When Al2Si2TeSe in P2/m is calculated with r2SCAN+rVV10, the hole mass (harmonic mean over directions) is 0.391 m_e, the shear modulus (Hill average) is 21.00 GPa, the Young's modulus (Hill average) is 52.60 GPa, the energy of mixing from AlSiTe and AlSiSe in the R-3m structure is 1.931 meV/atom and the Poisson's ratio (Hill average) is 0.253.

When Cr3TeSe8 in P-3m1 is calculated with rev-vdW-DF2, the elastic constant C13 is 28.45 GPa, the elastic constant C33 is 52.25 GPa, the elastic constant C44 is 13.35 GPa, the largest spin moment on one atom is 2.593 μB and the Poisson's ratio (Hill average) is 0.308.

When gadolinium incorporated on the niobium sublattice in 2H-NbS2 (sublattice concentration 1/8) is calculated with AM05+U+SOC (remark: doubtful), the net spin moment of the cell is 7.027 μB.

We ran DFT-PBEsol on Al2GaIn3N6(1 0 0) surface in C2, No. 5 (14.9 Å thin film) and found that its ionization energy is 5.33 eV.

When cadmium incorporated on the copper sublattice in CuLaS2 in P21/c, No. 14 (x_Cd = 12.5%) is calculated with DFT-r2SCAN, the lattice constant a is 6.602 Å, the lattice constant b is 7.396 Å, the lattice constant c is 7.166 Å, the mean distance from the doped site to its 5 nearest neighbours is 2.690 Å and the change in volume per atom is 4.295 %.

When germanium incorporated on the tin sublattice in Sn2AuLa5 in Pbam, No. 55 (sublattice concentration 1/8) is calculated with BEEF-vdW (remark: doubtful: it includes the strain energy of another functional's geometry), the substitution energy is 0.08 eV.

We ran GFN1-xTB (tight binding) on a neutral S vacancy (site 3 of 4) in TaNb2WS8 in P-6m2 (48-atom cell) and found that its density of states within about 0.4 eV of the Fermi level is 0.662 states/eV per atom.

When CdLiRb2F6 in Fm-3m, No. 225 is calculated with DFT-PBEsol, the volume is 14.8 Å³/atom.

We ran DFT-r2SCAN on cobalt incorporated on the platinum sublattice in Pt2B in P63/mmc, No. 194 (sublattice concentration 1/16) and found that its substitution energy is 0.41 eV.

We ran GLLB-SC on CdHgMg4S4Se2 in Pm and found that its mean electron mass is 0.21 m_e.

We ran DFT-HSE06 on ZnHg7AsTe7 in P1, No. 1 (pair in the close arrangement) and found that its theoretical gap between filled and empty levels is 0.000 eV.

When ZnRh5Fe4(1 0 1) surface in P4/mmm, No. 123 (11.6 Å thin film) is calculated with DFT-HSE06, the density of states within about 0.2 eV of the Fermi level is 0.173 states/eV per atom, the spin polarisation near the Fermi level is 7.81 % and the largest spin moment on one atom is 3.701 μB.